DFT results

Calculations on the hexagonal Pb2 Zr1 (11-20) surface in #180 with DFT (r2SCAN) (remark: perhaps lowered by a distortion) yield a surface energy of 0.87 J/m².
With r2SCANh, we obtain for half-Heusler ScAuPb a theoretical least direct gap of 0.72 eV, a density of 10.59 g/cm³ and an energy above competing phases of -63 meV/atom.
Calculations on orthorhombic Er1 Ni1 Si1 in #62 with DFT (r2SCAN) yield a density of 8.57 g/cm³, an energy above competing phases of -30 meV/atom and a states at Fermi level of 0.53 per eV per atom.
With DFT (r2SCAN), we obtain for orthorhombic As1 P1 Pd1 in #60 a magnetic moment of 0.00 μB per atom.
With hybrid DFT (HSE06), we obtain for tetragonal Be1 Cd2 Mg1 S4 in #82 a theoretical least direct gap of 3.33 eV, a theoretical band gap with spin-orbit coupling of 3.30 eV, a density of 3.74 g/cm³ and an energy above competing phases of 39 meV/atom.
With DFT (r2SCAN), we obtain for D019 WCo3 in P63/mmc a density of 13.02 g/cm³, an energy above competing phases of 93 meV/atom, a cohesive energy of 5.45 eV/atom and a states at Fermi level of 0.67 per eV per atom.
With DFT (r2SCAN), we obtain for monoclinic Al2 C5 Lu4 in #10 a density of 8.60 g/cm³, an energy above competing phases of 21 meV/atom, a cohesive energy of 6.19 eV/atom and a states at Fermi level of 0.12 per eV per atom.
Calculations on the trigonal Ge5 Na3 O14 Ta1 (10-11) surface in #150 (another cut) with DFT (r2SCAN) (remark: may be polar) yield a surface energy of 1.16 J/m².
Calculations on tetragonal B16 La15 Pt44 in #123 with DFT (r2SCAN) yield a density of 14.31 g/cm³, an energy above competing phases of 47 meV/atom, a cohesive energy of 6.37 eV/atom and a states at Fermi level of 0.23 per eV per atom.
With r2SCAN+rVV10, we obtain for orthorhombic Ba1 Hf1 N3 Pa1 Si1 in #63 a surface energy of the lowest termination of the easiest face of 0.64 J/m².
With DFT (r2SCAN), we obtain for CaSiN2 in I-42d a shear modulus of 84 GPa and a Young's modulus of 212 GPa.
Calculations on hexagonal H3 Nd1 O3 in #176 with DD-r2SCANH (remark: 4f levels left out) yield an excess of the least direct gap over the band gap by DD-r2SCANH of 0.00 eV.
Calculations on triclinic Gd8 O19 Si4 in #1 (gap: HSE06, wavelength: 589, thickness: 500) with r2SCAN with independent particles and HSE06's gap, at 589 nm yield a refractive index at 589 nm, if that lies below the direct gap of 1.93 and a birefringence at 589 nm, if that lies below the direct gap of 0.040.
With DFT (r2SCAN), we obtain for triclinic Hf31 O64 Ru1 in #1 a density of 10.35 g/cm³, an energy above competing phases of 35 meV/atom and a cohesive energy of 7.70 eV/atom.
With DFT (r2SCAN), we obtain for hexagonal As1 Pt2 in #194 a density of 15.10 g/cm³, an energy above competing phases of 27 meV/atom, a cohesive energy of 5.01 eV/atom and a states at Fermi level of 0.31 per eV per atom.
Calculations on orthorhombic Ba1 Pt2 U1 in #59 with DFT (r2SCAN) yield a largest atomic moment of 2.22 μB, a magnetisation of 0.00 T, a size of the spin polarisation at Fermi level of 0.00 % and a lead of parallel spins over the best other order of -20 meV per magnetic atom.
With DFT (r2SCAN), we obtain for tetragonal Mo2 Si2 Zn1 in #127 a magnetic moment of 0.00 μB per atom.
With DFT (r2SCAN), we obtain for thiogallate-type CdAl2Se4 a magnetic moment of 0.00 μB per atom.
Calculations on the (100) surface of Cr2TiO8 in P213 with HSE06, as a correction to r2SCAN+rVV10 yield an ionisation energy by HSE06 at the most stable face of 9.92 eV and an electron affinity by HSE06 of 6.72 eV.
Calculations on cubic Al2 S4 Zn1 in #227 with the study of doping limits (r2SCAN, against HSE06's band edges) yield a p-type doping limit above the valence-band top of 1.08 eV and a n-type doping limit below the conduction-band bottom of 0.35 eV.
With DFT (r2SCAN), we obtain for trigonal Au1 Hf1 N1 Ta1 in #164 a density of 15.59 g/cm³, an energy above competing phases of 161 meV/atom, a cohesive energy of 6.56 eV/atom and a states at Fermi level of 0.55 per eV per atom.
Calculations on rhombohedral Re1 W3 Zr2 in #166 with DFT (LDA) yield a volume of 17.5 Å³ per atom.
With DFT (r2SCAN), we obtain for orthorhombic Mg1 O2 Sr1 in #62 a magnetic moment of 0.00 μB per atom.
With DFT (r2SCAN), we obtain for rhombohedral Cu1 Pt2 Sn4 in #166 a density of 10.55 g/cm³, an energy above competing phases of 12 meV/atom, a cohesive energy of 4.41 eV/atom and a states at Fermi level of 0.34 per eV per atom.
With DFT (r2SCAN), we obtain for the monoclinic Co1 Ni4 Sc2 Sn5 Zr3 (40-1) surface in #5 a surface energy of 1.76 J/m².
With DFT (r2SCAN), we obtain for Ru2HfAl in Fm-3m a bulk modulus of 211 GPa.
With r2SCAN+rVV10, we obtain for trigonal As2 Te2 W1 in #156 a bulk modulus of 34 GPa.
With DFT (r2SCAN), we obtain for trigonal C6 Mo7 N2 Nb2 O2 in #164 a formation energy of -0.68 eV per atom.
Calculations on tetragonal Ir2 Os1 Ta1 in #123 with DFT (r2SCAN) yield a spin polarisation of the current, negative for the minority spin of 0.00 %, a lowest plasma frequency of any direction of 5.65 eV, a highest plasma frequency of any direction of 6.70 eV, a resistivity times mean free path of 9.0 10⁻¹⁶ Ω m², a resistivity times mean free path, along the best axis of 7.3 10⁻¹⁶ Ω m² and a resistivity times mean free path, along the worst axis of 10.1 10⁻¹⁶ Ω m².
Calculations on tetragonal Ag1 As1 O1 Th1 in #139 with DFT (r2SCAN) yield a volume of 18.5 Å³ per atom.
With DFT (r2SCAN), we obtain for tetragonal O12 Sb5 Y3 in #99 a formation energy of -2.28 eV per atom.
With HSE06 with spin-orbit coupling, we obtain for orthorhombic Bi2 S3 in #70 an excess of the least direct gap over the band gap by HSE06 with spin-orbit coupling of 0.11 eV and a narrowing of HSE06's band gap by spin-orbit coupling of 0.51 eV.